Calculated properties

| formula | symmetry | system | theory | remark | result |
|---|---|---|---|---|---|
| amorphous Al$_{2}$O$_{3}$ sandwiched between Mo(110) electrodes with 6.2 additional O atoms/nm² | - | interstitial N (1.3 Å outside the electrode's outer plane; nearest its centre are N at 0.0 Å, Al at 1.9 Å and Mo at 2.0 Å) in a stack | PBEsol on r2SCAN geometries | atoms' shifts narrowly missed their lab check; one small model of the interface; the stack has a lower, rebuilt form; includes a wider rearrangement of the stack | defect-induced O 1s core-level binding energy shift (initial-state approximation, single atom at 2.8 Å from the defect centre, higher-valued of 2 groups there) -0.28 eV; initial-state O 1s XPS shift produced by the defect at a single atomic site 3.0 Å from its center -0.04 eV; defect-induced initial-state O 1s binding-energy shift for one atom 3.1 Å from the defect center (lower-valued of 2 site types at that distance) -0.60 eV; change in O 1s binding energy on introducing the defect (initial-state model, 2-atom average for the higher-valued of 2 kinds of site 3.1 Å from the defect centre) -0.06 eV; initial-state Mo 3d XPS shift produced by the defect at a single atomic site 3.2 Å from its center -0.05 eV; initial-state O 1s XPS shift produced by the defect at a single atomic site 3.4 Å from its center -0.24 eV |
| first intermediate in the aqueous cleavage of the Si-H bond of Si(OSiH3)2(SiH3)-H (a cluster model of silicon's native oxide) by HF2⁻ | - | 3 further explicit waters, etchant at 1 mol/L, associative path; at this point: adduct | B3LYP-D4/C-PCM | - | Si-H bond distance (bond to the leaving group) 1.481 angstrom |
| AlN(10$\bar{1}$0) (clean surface) | - | N atom (bonded to 2 H and C, and to Al of the surface; donating an H bond to N) of intact adsorbed aniline, coverage = 1.08/nm2 | r2SCAN ΔSCF on r2SCAN+rVV10 geometries | not checked against measurements | N 1s photoemission binding-energy shift ΔE$_{b}$ from the N site bonded to 2 H and C in an isolated aniline molecule 0.51 eV; initial-state part of the N 1s shift (relative to N bonded to 2 H and C in gaseous aniline) 2.07 eV; final-state (screening) part of the N 1s shift (relative to N bonded to 2 H and C in gaseous aniline) -1.56 eV |
| alpha-Al$_{2}$O$_{3}$ | - | carbon replacing aluminum complexed with an aluminum monovacancy, charge +1, spin 3/2, about C1 symmetry, nucleus: O with 4 Al at 1.85 to 2.07 Å, 2.44 Å from the atom with the most spin | r2SCAN on HSE06 geometries | a state with opposed spins is lower; the ground state is unsure; in a test radical the isotropic part was over 25% off the all-electron value | ¹⁷O Fermi contact term -9.22 MHz; ¹⁷O anisotropic HFCC A$_{aniso}$ (A∥ = A$_{iso}$ + 2A_aniso) -8.71 MHz |
| Re | P63/mmc | interstitial O at the I2 stacking fault on (0001) | RPBE on r2SCAN geometries | not checked against measurements | segregation energy at the lowest-energy site in the fault (negative = bound) -0.074 eV |
| beta-Si$_{3}$N$_{4}$ | - | interstitial hydrogen, charge state +1, free-carrier scattering neglected, defect concentration 1 × 10²⁰ cm⁻³, T = 300 K, RTA | r2SCAN + T-matrix and Boltzmann transport | this method missed its lab check on dopants that give free carriers; the defect's scattering is probably a little low; this method makes the pure crystal's conductivity far too high | frequency below which phonons contribute 50% of κ$_{L}$ 4.5 THz; Λ$_{ph}$ at 50% cumulative κ$_{ph}$ 300 nm |
| removal of one oxygen atom from an isolated SnO(OH) molecule to leave Sn(OH) | - | - | B2GP-PLYP-D3(BJ)//ωB97X-D3(BJ) | not checked against measurements | BDE at 0 K 3.45 eV |
| CH$_{3}$CCHC(CH$_{3}$)O/NiAl(110) with mixed Al/Ni termination | - | - | rev-vdW-DF2 | - | closest C(ads)–Al(surf) contact 2.02 angstrom; closest C(ads)–Ni(surf) contact 1.96 angstrom; closest O(ads)–Al(surf) contact 1.91 angstrom; max. C-C bond length (adsorbate) 1.52 angstrom; r(C–O) within the adsorbate 1.48 angstrom |
| the reactant complex of the gas-phase reaction Hf(CH3O)(MeCp)2(CH3) + B(OH)(OSiH3)2 → Hf(OB(OSiH3)2)(MeCp)2(CH3) + CH3OH | - | singlet; second reactant: a molecular model of boron's hydroxyl; surface modeled: silica | r2SCAN-D4//ωB97X-D3(BJ) | not checked against measurements | H$_{rel}$ (298 K, separated reactants as zero) -41.1 kJ/mol |
| monoclinic HfO$_{2}$ | - | osmium replacing hafnium, lowest-energy configuration for each charge state | DD-r2SCAN | not checked against measurements | (0/-) thermodynamic transition level above the valence band edge 3.99 eV; rate of change with pressure of E$_{T}$ − E$_{V}$ for the (0/-1) level 17 meV/GPa; ∂(E$_{CBM}$ − ε(0/-1))/∂P -10 meV/GPa |
| Si3Ge (P-4m2) with Al on 1.04% of the Si sites (3.8×10²⁰ cm⁻³) | - | ordered alloy, periodic array of neutral dopants, site beside 2 Si and 2 Ge, at the undoped r2SCAN lattice, site symmetry mm2, no spin-orbit coupling | DFT-r2SCAN | not checked against measurements; another form is close in energy, and other methods may prefer it | free-hole density normalized to the dopant density (p/N$_{dop}$) 1 |
| gaseous NbCl5(NH3) | - | name: amminepentachloroniobium | ωB97X-D3(BJ) | - | zero-point energy E$_{ZP}$ 1.263 eV |
| H$_{2}$S on an initially clean (110) surface of InP | - | molecularly adsorbed at 0.68 per nm² | r2SCAN+rVV10 | - | shortest bond length between an S atom of the adsorbate and an In atom of the surface 2.74 angstrom; maximum change in S–H bond length upon adsorption 0.030 angstrom |
| H interstitial near the amorphous HfO$_{2}$/amorphous SiO$_{2}$ interface | - | depth of 2.3 Å in amorphous SiO$_{2}$ from interface 2, 1 O neighbor(s) in charge state +1, 1 Si neighbor(s) in charge state -1 | DFT-HSE06 | one site in one model; not converged with the cell's size; its depth differs with its charge; this method missed its lab check; includes rebonding | offset ΔQ of the potential energy minima in the configuration coordinate diagram, +1/-1 12.1 amu^½ Å |
| Sn_In-H complex near the a-HfO$_{2}$/a-In$_{3}$GaZn$_{2}$O$_{8}$ interface | - | depth in a-In$_{3}$GaZn$_{2}$O$_{8}$ = 1.5 Å, relative to interface 1 | TASK | one site in one model; shallow levels aren't counted | stable charge state at the VBM of amorphous In$_{3}$GaZn$_{2}$O$_{8}$ 2 e; q at E$_{F}$ = E$_{CBM}$ of amorphous In$_{3}$GaZn$_{2}$O$_{8}$ 0.00 e |
| w-Al$_{0.67}$Sc$_{0.33}$N with Mg at 12.5% of the metal sites and charge-balancing vacancies at 4.17% of the N sites | - | cell and ions relaxed to zero stress, single Al$_{26}$Sc$_{16}$Mg$_{6}$N$_{46}$ SQS cell | r2SCAN+rVV10 | this method missed its lab check | high-frequency relative permittivity ε$_{∞}$ perpendicular to c 5.06; high-frequency relative permittivity ε$_{∞}$ along c 5.45 |